DFT results

[DFT-r2SCAN] ordered Hf0.5Zr0.5O2 in Pc, #7, Sc–W complex (Sc_Hf–W_Hf), polar o-phase, (001) planes stacked Hf/Zr/Hf/Zr, q = +1 (remark: such values missed their lab check): initial-state O 1s core-level binding energy shift relative to the pristine crystal for an atom 3.9 Å from the defect center (higher value of 2 inequivalent site types at that distance) = 0.38 eV, initial-state chemical shift of the oxygen 1s binding energy for one atom 4.0 Å from the centre of the defect, referenced to the perfect lattice = -0.09 eV
[DFT-r2SCAN] cubic Sc2O3 in Ia-3, #206, N–Zr complex (N_O–Zr_Sc), charge state 0, at the Sc site coordinated by 6 O at 2.08–2.16 Å (remark: such values missed their lab check): ΔEB(O 1s) relative to the perfect crystal (initial state, mean of 2 atoms 2.3 Å from the defect centre) = 0.17 eV, initial-state chemical shift of the oxygen 1s binding energy for one atom 2.5 Å from the centre of the defect, referenced to the perfect lattice = 0.26 eV, initial-state chemical shift of the oxygen 1s binding energy for one atom 2.6 Å from the centre of the defect, referenced to the perfect lattice = 0.26 eV, initial-state chemical shift of the oxygen 1s binding energy for one atom 3.0 Å from the centre of the defect, referenced to the perfect lattice = 0.17 eV, initial-state chemical shift of the oxygen 1s binding energy for one atom 3.1 Å from the centre of the defect, referenced to the perfect lattice = -0.07 eV, initial-state chemical shift of the oxygen 1s binding energy for one atom 3.3 Å from the centre of the defect, referenced to the perfect lattice = -0.09 eV
[DFT-r2SCAN] monoclinic HfO2 in P21/c, In on Hf's site next to interstitial Cu, charge +2 (remark: such values missed their lab check): ΔEB(O 1s) relative to the perfect crystal (initial state, mean of 2 atoms 1.6 Å from the defect centre) = 1.65 eV, initial-state chemical shift of the oxygen 1s binding energy for one atom 2.1 Å from the centre of the defect, referenced to the perfect lattice = 0.34 eV, initial-state chemical shift of the oxygen 1s binding energy for one atom 2.4 Å from the centre of the defect, referenced to the perfect lattice = 0.22 eV, initial-state O 1s BE shift vs. pristine bulk (one atom at 2.7 Å from the defect center, lower-valued of 2 distinct environments there) = 0.28 eV, initial-state O 1s core-level binding energy shift relative to the pristine crystal for an atom 2.7 Å from the defect center (higher value of 2 inequivalent site types at that distance) = 1.82 eV, initial-state chemical shift of the oxygen 1s binding energy for one atom 2.8 Å from the centre of the defect, referenced to the perfect lattice = 1.78 eV
[DFT-r2SCAN] bixbyite In2O3 in Ia-3, Mo on In's site next to interstitial O, charge +3, on the In site with 6 O at 2.13 to 2.23 Å (remark: such values missed their lab check): initial-state chemical shift of the oxygen 1s binding energy for one atom 1.0 Å from the centre of the defect, referenced to the perfect lattice = 3.71 eV, initial-state chemical shift of the oxygen 1s binding energy for one atom 1.5 Å from the centre of the defect, referenced to the perfect lattice = 4.07 eV, initial-state chemical shift of the oxygen 1s binding energy for one atom 1.9 Å from the centre of the defect, referenced to the perfect lattice = 2.35 eV, initial-state chemical shift of the oxygen 1s binding energy for one atom 2.0 Å from the centre of the defect, referenced to the perfect lattice = 1.93 eV, initial-state chemical shift of the oxygen 1s binding energy for one atom 2.1 Å from the centre of the defect, referenced to the perfect lattice = 1.57 eV, initial-state chemical shift of the oxygen 1s binding energy for one atom 2.6 Å from the centre of the defect, referenced to the perfect lattice = 1.84 eV